We ran r2SCAN on ZnRuTa in Cmcm, no. 63 and found that its mean Bader effective charge QB of Ta is 1.29 e, its mean Bader effective charge QB of Ru is -1.34 e and its mean Bader effective charge QB of Zn is 0.05 e.
When Rb2KInBr4 in P2/m is calculated with r2SCAN+rVV10 shifted to the HSE06 gap, the long-wavelength refractive index is 1.78, the high-frequency dielectric constant is 3.17, the index of refraction n for 589 nm light is 1.83, the optical birefringence (λ → ∞) is 0.008, the Δn(589 nm) is 0.007 and the Abbe value is 19.
When GaCa₃P₃ in Pnma, no. 62 is calculated with r2SCAN, the electron effective mass me* along the b direction is 0.15 m0, the electron mass parallel to the a-axis is 0.73 m0 and the c-axis electron effective mass is 1.8 m0.
We ran r2SCAN+U on CoP₂O₇ in P1̄, no. 2 and found that its avg. Bader vol. (Co) is 6.5 Å3, its avg. Bader vol. (P) is 2.8 Å3 and its avg. Bader vol. (O) is 14.0 Å3.
We ran r2SCAN on CaMgInGa in F-43m and found that its optical absorption per unit volume of a small spherical particle in water between 400 and 700 nm is 24 μm²/μm³ and its optical absorption per unit volume of a small spherical particle in water between 700 and 1350 nm is 2.0 μm²/μm³.
We ran r2SCAN+U on PbFe(BO3)2 in R-3 and found that its mean Bader effective charge QB of Pb is 1.78 e, its mean Bader effective charge QB of Fe is 2.02 e, its mean Bader effective charge QB of B is 2.41 e and its mean Bader effective charge QB of O is -1.44 e.
We ran r2SCAN on HfSc₃Ag₃S₈ in C2/m, no. 12 and found that its elastic tensor component C46 is 0.4 GPa.
We ran r2SCAN on Zn₉Mg₂Sc in R3̄m, no. 166 and found that its principal EFG component Vzz at the Sc site is 1.05 ×10²¹ V/m², its ηQ(Sc) is 0.00, its size of the Sc NMR quadrupolar coupling CQ is 5.57 MHz, its highest nuclear quadrupole resonance frequency of scandium is 1.19 MHz and its principal EFG component Vzz at the Mg site is 0.04 ×10²¹ V/m².
When Ce₄BaS₈ in C2/m, no. 12 is calculated with HSE06, the calculated direct band gap is 1.03 eV.
We ran r2SCAN+rVV10 on Ba2TiSe4 in P21/m and found that its elastic tensor component C46 is -3.6 GPa.
When Mg5Zn4Sn in P4/mmm is calculated with r2SCAN, the Mg–Zn nearest-neighbor distance is 2.82 Å and the Mg–Sn nearest-neighbor distance is 3.22 Å.
We ran r2SCAN on MgV4Se8 in C2/m and found that its ΔEf is -0.99 eV per atom.
We ran r2SCAN on Ru₆Mo₂B in Fm3̄m, no. 225 and found that its rigidity modulus is 162 GPa, its modulus of elasticity in tension is 413 GPa, its Poisson coefficient is 0.27, its mass density is 11.2 g/cm³, its bulk modulus under hydrostatic loading is 304 GPa and its universal anisotropy factor AU is 0.05.
When AuNiV₂ in P4/mmm, no. 123 is calculated with r2SCAN, the real part of the relative permittivity at 633 nm is 3.4 and the imaginary part of the dielectric function at 633 nm is 26.
When In₄Mg₅ in I4/mmm, no. 139 is calculated with r2SCAN, the Mg–In nearest-neighbor distance is 3.09 Å.
We ran r2SCAN+rVV10 on C13H17NO3 in P-1 and found that its elastic tensor component C44 is 6.3 GPa, its elastic tensor component C55 is 10.0 GPa, its elastic tensor component C66 is 6.7 GPa, its elastic tensor component C14 is 3.1 GPa, its elastic tensor component C15 is 3.8 GPa and its elastic tensor component C16 is 2.6 GPa.